Sc2Pt4GaGe (Amm2) by DFT (r2SCAN) -> net moment 0.0 μB/atom
Na2BaGeO4 (I-42m) by DFT (r2SCAN) -> net moment 0.0 μB/atom
O12 Sn1 V4 (P-1) by r2SCAN+rVV10 -> net moment 0.0 μB/atom
Ni3 O4 (Cmmm) by r2SCAN+U -> net moment 0.0 μB/atom
Ga1 K1 Te2 (I-42d) by r2SCAN+rVV10 -> net moment 0.0 μB/atom
V5Ge3 (P63/mcm) by r2SCAN+rVV10 (remark: the magnetic order is undecided) -> net moment 0.2 μB/atom
Ag1 Al1 S1 Te1 (Cc) by HSEsol -> net moment 0.0 μB/atom
Al1 Ru2 Sc1 (P4/mmm) by DFT (r2SCAN) -> net moment 0.0 μB/atom
La2Ti2O7 (C2/m) by DFT (r2SCAN) -> net moment 0.0 μB/atom
Sc4Bi3 (I-43d) by r2SCAN+rVV10 -> net moment 0.4 μB/atom
Hg1 Pd5 Zn2 (I4/mmm) by r2SCAN+rVV10 -> net moment 0.0 μB/atom
Al2 Cu1 Rh3 (P4/mmm) by DFT (r2SCAN) -> net moment 0.0 μB/atom
gamma-MoNi3 by DFT-PBEsol -> net moment 0.0 μB/atom
As1 S6 Sb3 (Pmc21) by r2SCAN+rVV10 -> net moment 0.0 μB/atom
Ca2 Ge1 Zn5 (Cmcm) by DFT (r2SCAN) -> net moment 0.0 μB/atom
Ba2CaCu2HgO6 (Hg-1212) (P4/mmm) by DFT (r2SCAN) -> net moment 0.0 μB/atom
MnFe3Al4 (P4/mmm) by DFT-PBEsol (remark: the magnetic order is undecided) -> net moment 0.0 μB/atom
olivine-type CaCoGeO4 by r2SCAN+U (remark: the magnetic order is undecided) -> net moment 0.4 μB/atom
Sc4SbTe3 (P63/mmc) by DFT (r2SCAN) -> net moment 0.0 μB/atom
Ge3 Se4 (C2/m) by DFT (r2SCAN) -> net moment 0.0 μB/atom
La6Pt4Bi (Cmcm) by DFT (r2SCAN) (remark: the magnetic order is undecided) -> net moment 0.1 μB/atom
OsP4 (C2221) by DFT (r2SCAN) -> net moment 0.0 μB/atom
orthorhombic copper germanate by r2SCAN+U+rVV10 -> net moment 0.0 μB/atom
CaMo2O4 (Fd-3m) by r2SCAN+U+rVV10 -> net moment 0.0 μB/atom